At the r²SCAN level, an oxygen–indium divacancy (VO–VIn) in InGaZnO₄ (P2/m) (Ga and Zn ordered in rows, charge -1, on the O site with 1 Zn at 1.98 Å and 3 In at 2.15 to 2.17 Å and the In site with 6 O at 2.15 to 2.21 Å, atom: O with 1 Zn at 1.88 Å and 2 In at 2.06 Å, 2.4 Å from the defect) shows a ground-state Bader charge of O of -1.25 e and a Bader charge difference Δq of O (defective minus pristine crystal) of 0.03 e.
At the r2SCAN on r2SCAN+rVV10 geometries level, an O atom (in C7H12HfNO2; bonded to H, O and Hf; donating an H bond to O) of the adsorbed product of the step O-Hf(C5H5)(NMe2)2* + H2O2 → O-Hf(C5H5)(NMe2)(OOH)* + HNMe2 (earlier: HfCp(NMe2)3 binds at O-H and loses NMe2 as HNMe2) on α-cristobalite SiO2(101) with 4.9 single silanols per nm² (coverage 0.61 per nm²) (remark: the product may have lower forms) shows a ground-state Bader charge of O of -0.73 e.
According to r2SCAN on r2SCAN+rVV10 geometries, an O atom (bonded to C) of intact adsorbed CO on bare (10-10) face of AlN (coverage 1.08 per nm²) has a ground-state Bader charge of O of -1.11 e.
According to r²SCAN, the oxygen-germanium pair (Oᵢ–Ge(Zr)) in monoclinic ZrO₂ (charge -2, on the O site with 3 Zr at 2.05 to 2.16 Å) has a Bader charge of one O atom 2.7 Å from the defect center of -1.29 e, a Bader charge of one O atom 2.9 Å from the defect center of -1.32 e, a Bader charge of one O atom 3.1 Å from the defect center of -1.29 e, a Bader charge of one O atom 3.2 Å from the defect center of -1.33 e, a Bader charge of one Zr atom 3.3 Å from the defect center of 2.68 e and a Bader charge of one O atom 3.3 Å from the defect center of -1.37 e.
According to r2SCAN on r2SCAN+rVV10 geometries, a surface O atom (bonded to 3 Ir, and to Al of the adsorbate; 0.1 Å above the adsorbate-free surface's top heavy atom) beside intact adsorbed AlMe2(OiPr) on Ir(111) slab with a p(2×2) array of O adatoms in threefold fcc positions (¼ monolayer) (coverage 0.98 per nm²) (remark: at best metastable, as a reacted form is lower) has a ground-state Bader charge of O of -1.10 e and a Bader charge of O with the core hole (hole charge included) of -0.79 e.
At the r2SCAN on r2SCAN+rVV10 geometries level, a surface O atom (bonded to O and 2 Hf; 2.2 Å below the adsorbate-free surface's top heavy atom) beside reacted F2 (split into 2 × F (on Hf)) on amorphous HfO2 with 6.7 OH per nm² (coverage 0.84 per nm²) (remark: one small patch, and a learned potential made the glass; other products may be lower; less sure, as electrons probably drifted into a level that the hole pulls down) shows a Bader charge of O with the core hole (hole charge included) of -0.37 e.
At the r²SCAN level, S on O's site next to interstitial O in beta-Ga2O3 (C2/m) (charge 0, on the O site with 3 Ga at 1.84 to 1.94 Å) shows a Bader charge of one O atom 0.8 Å from the defect center of -1.32 e, a 2-atom average QTAIM charge for the lower-valued of 2 kinds of Ga site 2.5 Å from the defect centre of 1.90 e, a Ga Bader charge averaged over 2 atoms of the type with the higher signed value among 2 types 2.5 Å from the defect center of 1.96 e, an average Bader charge of 2 O atoms 2.6 Å from the defect center of -1.30 e, a Bader charge of one Ga atom 2.7 Å from the defect center of 1.79 e and an average Bader charge of 2 O atoms 2.7 Å from the defect center of -1.29 e.
According to r²SCAN, the vacancy-silicon pair (VO–SiGe) in rutile GeO₂ (P4₂/mnm) (charge 0) (remark: the vacancy's electrons may be shared out unevenly) has a Bader charge of one O atom 3.6 Å from the defect center of -1.28 e.
According to r²SCAN, the yttrium-fluorine pair (YTi–FO) in anatase (TiO₂) (charge 0) has an average Bader charge of 2 O atoms 2.1 Å from the defect center of -1.20 e, an average Bader charge of 2 Ti atoms 2.5 Å from the defect center of 2.30 e, an average Bader charge of 2 O atoms 2.7 Å from the defect center of -1.20 e, an average Bader charge of 3 O atoms 3.1 Å from the defect center of -1.17 e, a Bader charge of one O atom 3.2 Å from the defect center of -1.17 e and a Bader charge of one O atom 3.4 Å from the defect center of -1.20 e.
At the r²SCAN level, the vacancy-tungsten pair (VIn–WIn) in bixbyite In₂O₃ (charge 0, on the In site with 6 O at 2.18 Å and the In site with 6 O at 2.13 to 2.23 Å) shows a Bader charge of one O atom 3.0 Å from the defect center of -1.24 e, a Bader charge of one O atom 3.1 Å from the defect center of -1.24 e, a Bader charge of one In atom 3.2 Å from the defect center of 1.93 e, a Bader charge of one O atom 3.5 Å from the defect center of -1.23 e, an average Bader charge of 2 O atoms 3.9 Å from the defect center of -1.25 e and an average Bader charge of 2 In atoms 4.4 Å from the defect center of 1.94 e.
According to r2SCAN on r2SCAN+rVV10 geometries, an O atom (bonded to C; one of 2 alike) of intact adsorbed CoCp(CO)2 on bare (100)-oriented silicon surface with asymmetric dimers in a primitive (2×2) pattern (coverage 0.85 per nm²) (remark: partly dissociated, with a bond stretched by over 18%) has a ground-state Bader charge of O of -1.16 e.
At the r2SCAN on r2SCAN+rVV10 geometries level, an O atom (bonded to C, and to Ta of the surface; O-C 1.28 Å, O-surface Ta 2.10 Å; one of 2 alike) of intact adsorbed Mo(CO)6 on clean c-TaN(100) with a distorted structure (coverage 0.65 per nm²) (remark: the thin slab distorts; the surface is metastable, as it has a lower form) shows a ground-state Bader charge of O of -1.19 e, a Bader charge of O with the core hole (hole charge included) of -0.76 e and a change in adsorbate Bader electron population from the ground state to the core-hole state (overestimates electron transfer) of 0.86.
At the r2SCAN on r2SCAN+rVV10 geometries level, a surface O atom (bonded to 3 Ru, and to Al of the adsorbate; 0.1 Å above the adsorbate-free surface's top heavy atom) beside intact adsorbed AlEt3 on (0001) face of ruthenium with 25% of its hcp hollows filled by oxygen in a 2×2 superstructure (coverage 0.99 per nm²) shows a ground-state Bader charge of O of -1.15 e and a Bader charge of O with the core hole (hole charge included) of -0.80 e.
At the r²SCAN level, phosphorus incorporated on the silicon sublattice (PSi) in sinoite (Si₂N₂O) (charge +1) shows a Bader charge of one O atom 1.6 Å from the defect center of -1.60 e, an average Bader charge of 3 N atoms 1.6 Å from the defect center of -2.23 e, an average Bader charge of 2 Si atoms 2.9 Å from the defect center of 3.13 e, an average Bader charge of 4 Si atoms 3.0 Å from the defect center of 3.13 e, a Bader charge of one Si atom 3.2 Å from the defect center of 3.12 e and an average Bader charge of 2 N atoms 3.2 Å from the defect center of -2.31 e.
According to r²SCAN, indium incorporated on the zinc sublattice (InZn) in B4 ZnO (charge +1) has an average Bader charge of 4 O atoms 2.1 Å from the defect center of -1.26 e, a Bader charge of one O atom 3.1 Å from the defect center of -1.28 e and an average Bader charge of 10 Zn atoms 3.3 Å from the defect center of 1.27 e.
According to r2SCAN on r2SCAN+rVV10 geometries, a surface O atom (bonded to H and Al, and to Al of the adsorbate; donating 2 H bonds to O; 0.2 Å above the adsorbate-free surface's top heavy atom) beside the adsorbed product of the step O-H* + O-AlMe(OiPr)* → (O)2Al(OiPr)* + CH4 (earlier: AlMe2(OiPr) monomer binds at O-H and loses Me as CH4) on (0001)-oriented α-Al₂O₃ with its surface hydroxylated to 15.3 bridging OH per nm² (coverage 0.73 per nm²) (remark: the product may have lower forms) has a ground-state Bader charge of O of -1.55 e and a Bader charge of O with the core hole (hole charge included) of -0.95 e.
According to r²SCAN, an O atom (bonded to 1 Al at 1.77 Å and 1 W at 1.89 Å with an angle of 150°; 2.3 Å into the amorphous Al2O3 from the electrode's outer plane) in a stack of W(110)/a-Al₂O₃/W(110) (remark: one small model of the interface; the stack has a lower, rebuilt form) has a ground-state Bader charge of O of -1.39 e and a number of extra electrons on the core-ionised atom in bands within approximately 1 eV of the Fermi level of -0.02.
According to r²SCAN, an excess oxygen atom in a-W₂N (in one cell, at the most stable site, with nearby atoms W 2.05, W 2.10, W 2.11, W 2.17 Å away) (remark: a learned potential made the glass) has an O Bader charge of -1.22 e, an est. partial vol. of O of 1.3 Å³ and a displacement of the most displaced host atom (N) of 1.20 Å.
At the r²SCAN level, Ge on Hf's site in HfZrO4 (Pc) (polar orthorhombic phase, Hf and Zr in alternate (001) planes, charge -2, atom: O with 1 Ge at 1.96 Å, 1 Hf at 2.08 Å and 1 Zr at 2.11 Å, 2.0 Å from the defect) shows a ground-state Bader charge of O of -1.32 e and a Bader charge difference Δq of O (defective minus pristine crystal) of 0.01 e.
According to r²SCAN, an O atom (bonded to 3 Zr at 2.08 to 2.22 Å; 4.0 Å into the amorphous ZrO2 from the electrode's outer plane) in a stack of TiN(001)/a-ZrO₂/TiN(001) (+5.2 O/nm²) (remark: one small model of the interface) has a ground-state Bader charge of O of -1.32 e and a number of extra electrons on the core-ionised atom in bands within approximately 1 eV of the Fermi level of 0.00.
At the r2SCAN on r2SCAN+rVV10 geometries level, an O atom (bonded to C; one of 3 alike) of gaseous tricarbonyl(methylcyclopentadienyl)manganese (Mn(MeCp)(CO)3) (isolated molecule) shows a ground-state Bader charge of O of -1.17 e and a Bader charge of O with the core hole (hole charge included) of -0.68 e.
According to r²SCAN, an O atom (bonded to 1 W at 1.92 Å and 2 Zr at 2.09 Å; 1.7 Å into the orthorhombic Hf0.5Zr0.5O2 from the electrode's outer plane that the polarization points towards) in a stack of orthorhombic Hf0.5Zr0.5O2 between W(001) electrodes with 6.0 more O per nm² (remark: one small model of the interface; the stack has a lower, rebuilt form) has a ground-state Bader charge of O of -1.25 e and a number of extra electrons on the core-ionised atom in bands within approximately 1 eV of the Fermi level of -0.02.
At the r2SCAN on r2SCAN+rVV10 geometries level, an O atom (in ClMoO2; bonded to Mo) of the adsorbed product of the step MoO2Cl2 → MoO2Cl* + Cl* on bare r-SnO₂(110) (rutile phase) (coverage 0.78 per nm²) (remark: the product may have lower forms) shows a ground-state Bader charge of O of -0.70 e.
According to r²SCAN, an O atom (bonded to 2 Ta at 2.01 to 2.09 Å and 1 Hf at 2.14 Å; 1.7 Å into the amorphous HfO2 from the electrode's outer plane) in a stack of amorphous HfO2 between TaN(001) electrodes with 4.8 more O per nm² (remark: one small model of the interface; the stack has a lower, rebuilt form) has a ground-state Bader charge of O of -1.26 e and a number of extra electrons on the core-ionised atom in bands within approximately 1 eV of the Fermi level of -0.01.
At the r²SCAN level, nitrogen incorporated on the oxygen sublattice (NO) in rhombohedral perovskite LaAlO₃ (charge +3) shows a Bader charge of one O atom 3.4 Å from the defect center of -1.58 e and a Bader charge of one O atom 4.4 Å from the defect center of -1.57 e.
According to r2SCAN on r2SCAN+rVV10 geometries, an O atom (in C2H4O2; bonded to H and C; accepting an H bond from O) of reacted acetic acid (inserted into a surface Ge-Si bond) on Si₀.₅Ge₀.₅(100) with OH and H coadsorbed at the Si and Ge sites, respectively, of every dimer, on alternate sides of the row (coverage 0.82 per nm²) (remark: one random arrangement of the alloy; other products may be lower) has a ground-state Bader charge of O of -1.21 e, a Bader charge of O with the core hole (hole charge included) of -0.73 e and a change in adsorbate Bader electron population from the ground state to the core-hole state (overestimates electron transfer) of 0.29.
At the r²SCAN level, one oxygen atom captured by a single vacancy in Ag (Fm-3m) (O next to 4 Ag) shows a Bader charge on O of -0.96 e and a V_Bader(O) of 12.9 Å³.